| Compound | Case | Theory | Remark | Result |
|---|---|---|---|---|
| interstitial H in a-InGaZnO4 at a reduced density of 5.53 g/cm³ | mean over sites | HSE06 (relaxed in HSE06) | a learned potential made the glass; not checked against measurements | smallest single-jump barrier for the proton to move to another O, charge +1 0.68 eV |
| the first intermediate in the aqueous cleavage of the Si-N bond of Si(OH)2-NH in the ring Si(OH)2NH(SiH2NH)2 (a cluster model of silicon nitride) by F⁻ | 3 further explicit waters, etchant at 1 mol/L, associative path; at this point: adduct | B3LYP-D4/C-PCM | - | silicon–nitrogen separation along the bond to the leaving group 1.766 angstrom; d(Si–F) of the new bond 1.854 angstrom; angle between the newly formed bond and the leaving-group bond 85 ° |